Simulation summary

the gas-phase reaction Zr(vinyl)Cl3 → ZrCl3 + vinyl was studied in PBE0-D3(BJ) (remark: not checked against measurements), where its bond dissociation enthalpy at 298 K equals 321.6 kJ mol⁻¹ and its molar reaction entropy Δ_rS_m at 298 K and 1 bar equals 165 J/(mol K).